Q: What does HISS + transition-state theory with a kT/h prefactor give for a Si dangling bond (backed by three O) near the interface of SiO2 on Si0.75Ge0.25(110) strained to Si (4.3 Å into the amorphous SiO2 from interface 2, total charge 0, reaction: Si-H + HCl → Si-Cl + H2) (remark: one path at one site in one model; an end point may not be fully relaxed; the reactants have a lower arrangement; not checked against measurements)?
A: The log10 of the zero-point-corrected forward rate per second (at 125 °C) is -0.8 and the log10 of the zero-point-corrected forward rate per second (at 400 °C) is 5.0.